First-principles data

* In₃AgRh₂La₃ [P31m, #157], neutral La monovacancy, supercell size: 27 atoms: PBEsol mean outward relaxation of the nearest neighbours around the defect -0.153 Å, maximum atomic displacement in the host lattice 1.516 Å
* Li3TaO4 [P2/c], neutral Li vacancy (site 4 of 6), 48-atom cell: r²SCAN mean outward relaxation of the nearest neighbours around the defect 0.092 Å, maximum atomic displacement in the host lattice 0.217 Å
* RhHfP [P31m, #157], neutral Hf-on-Rh antisite, supercell size: 27 atoms: r²SCAN mean outward relaxation of the nearest neighbours around the defect 0.069 Å, maximum atomic displacement in the host lattice 0.175 Å
* Ta2V3Sn [P63/mmc], neutral Ta-on-Sn antisite, 36-atom cell: r²SCAN mean outward relaxation of the nearest neighbours around the defect -0.051 Å, maximum atomic displacement in the host lattice 0.053 Å
* Zr2Zn3 [P4/mbm], neutral Zr vacancy, 30-atom cell: r²SCAN mean outward relaxation of the nearest neighbours around the defect -0.043 Å, maximum atomic displacement in the host lattice 0.384 Å
* In₂Sc₃YN₆ [Amm2, #38], neutral N monovacancy (next to 2 In, 3 Sc and 1 Y), supercell size: 24 atoms: r²SCAN mean outward relaxation of the nearest neighbours around the defect 0.003 Å, maximum atomic displacement in the host lattice 0.203 Å
* Pt₂Ir₄Mo₅W [Pmm2, #25], neutral Mo monovacancy (site 1 of 5), supercell size: 48 atoms: r²SCAN mean outward relaxation of the nearest neighbours around the defect -0.016 Å, maximum atomic displacement in the host lattice 0.059 Å
* Au₃Ba₂Si [Pmm2, #25], neutral Ba monovacancy (next to 8 Au and 4 Si), supercell size: 24 atoms: r²SCAN mean outward relaxation of the nearest neighbours around the defect -0.016 Å, maximum atomic displacement in the host lattice 0.080 Å
* InLa₂CaO [P4/mmm, #123], neutral Ca-on-La antisite, supercell size: 30 atoms: r²SCAN mean outward relaxation of the nearest neighbours around the defect -0.097 Å, maximum atomic displacement in the host lattice 0.097 Å
* Ga3NPAs [P3m1], neutral As vacancy (site 1 of 2), 36-atom cell: r²SCAN mean outward relaxation of the nearest neighbours around the defect -0.252 Å, maximum atomic displacement in the host lattice 0.326 Å
* PdU₂S₄ [Fdd2, #43], neutral S-on-Pd antisite, supercell size: 28 atoms: PBEsol mean outward relaxation of the nearest neighbours around the defect 0.093 Å, maximum atomic displacement in the host lattice 0.139 Å
* PdMo₂Hf₃ [Cmmm, #65], neutral Hf monovacancy (14-fold site), supercell size: 24 atoms: r²SCAN mean outward relaxation of the nearest neighbours around the defect -0.058 Å, maximum atomic displacement in the host lattice 0.371 Å
* ordered GaP₀.₇₅As₀.₂₅ [P222₁, #17], neutral P-on-As antisite, supercell size: 32 atoms: r²SCAN mean outward relaxation of the nearest neighbours around the defect -0.055 Å, maximum atomic displacement in the host lattice 0.056 Å
* MoW₃S₃Te₅ [P1, #1], neutral S monovacancy (site 3 of 3), supercell size: 24 atoms: r2SCAN+rVV10 mean outward relaxation of the nearest neighbours around the defect -0.046 Å, maximum atomic displacement in the host lattice 0.084 Å
* Al₆CuAgNi₂ [P3m1, #156], neutral Ni monovacancy (site 1 of 2), supercell size: 40 atoms: r²SCAN mean outward relaxation of the nearest neighbours around the defect -0.003 Å, maximum atomic displacement in the host lattice 0.200 Å
* Ta2Ru5Al3 [P-1], neutral Al-on-Ru antisite (site 2 of 3), 30-atom cell: r²SCAN mean outward relaxation of the nearest neighbours around the defect 0.053 Å, maximum atomic displacement in the host lattice 0.080 Å